At the HSE06 level, the (010) surface of La2AlSi [Amm2] (11.2 Å film) shows a work function of 3.13 eV.
At the LDA level, Nb2WSi2(100) [P4/mbm] (13.1 Å thick film) shows a work function of 4.65 eV.
At the PBEsol level, IrNi5Zn4(110) [P4/mmm] (7.4 Å thick film) shows a work function of 4.81 eV.
At the HSE06 level, BaAuAgGe2(100) [I-4m2] (9.1 Å thick film) shows a work function of 3.65 eV.
According to HSE06, Hf4RhPd(100) [Cmmm] (9.2 Å thick film) has a work function of 3.93 eV.
At the HSE06 level, SrAu2Zn2(100) [I4/mmm] (6.3 Å thick film) shows a work function of 3.60 eV.
According to HSE12s, ordered LaIn0.25Ga0.75(11-20) [R-3m] (5.3 Å thick film) (remark: doubtful: the cells may differ in a second way, such as a distortion that only some of them made, so their differences needn't come from the stated change) has a work function of 2.94 eV.
According to r²SCAN, Au2GeSb(11-20) [R-3m] (4.0 Å thick film) (remark: doubtful) has a work function of 4.39 eV.
According to BLYP, the (100) surface of Sr6MgAg [I4/mmm] (8.6 Å film) has a work function of 1.01 eV.
According to r²SCAN, the (001) surface of B20 PtAl [P213] (4.9 Å film) has a work function of 4.78 eV.
At the r²SCAN+SOC level, the (010) surface of Hf2ZrIn3 [Cmmm] (19.7 Å film) shows a work function of 3.96 eV.
According to r²SCAN+SOC, Ta2RuN3(10-10) [P-62m] (17.7 Å thick film) has a work function of 4.76 eV.